Calculated properties

DFT-r2SCAN run on SrAlSiH (P3m1) finished: mean Bader basin volume (Sr) = 19.1 Å³, mean Bader basin volume (Al) = 8.3 Å³, mean Bader basin volume (Si) = 38.9 Å³, mean Bader basin volume (H) = 10.3 Å³
r²SCAN+rVV10 run on C12H8Cl2N4Pd (P21/c) finished: mean Bader basin volume (Pd) = 17.1 Å³, mean Bader basin volume (C) = 10.2 Å³, mean Bader basin volume (N) = 17.6 Å³, mean Bader basin volume (H) = 5.6 Å³, mean Bader basin volume (Cl) = 28.9 Å³
DFT-r2SCAN run on Hf2RuAl3 (R-3m) finished: mean Bader basin volume (Hf) = 15.9 Å³, mean Bader basin volume (Ru) = 30.9 Å³, mean Bader basin volume (Al) = 12.4 Å³
DFT-r2SCAN run on calcium germanide Ca3Ge4 (P63/m) finished: mean Bader basin volume (Ca) = 14.9 Å³, mean Bader basin volume (Ge) = 30.4 Å³
DFT-r2SCAN run on CuIn3P2S2 (P-4m2) finished: mean Bader basin volume (Cu) = 14.7 Å³, mean Bader basin volume (In) = 20.5 Å³, mean Bader basin volume (P) = 29.2 Å³, mean Bader basin volume (S) = 26.6 Å³
DFT-r2SCAN run on intermetallic Mg2FeRh4Sn (P4/mmm) finished: mean Bader basin volume (Mg) = 5.0 Å³, mean Bader basin volume (Fe) = 11.4 Å³, mean Bader basin volume (Rh) = 20.0 Å³, mean Bader basin volume (Sn) = 16.2 Å³
DFT-r2SCAN run on intermetallic MnRhCuZn (I-4m2) finished: mean Bader basin volume (Mn) = 10.9 Å³, mean Bader basin volume (Rh) = 17.6 Å³, mean Bader basin volume (Cu) = 12.4 Å³, mean Bader basin volume (Zn) = 11.8 Å³
DFT-r2SCAN run on intermetallic Pd2Al13 (P-1) finished: mean Bader basin volume (Pd) = 24.0 Å³, mean Bader basin volume (Al) = 14.2 Å³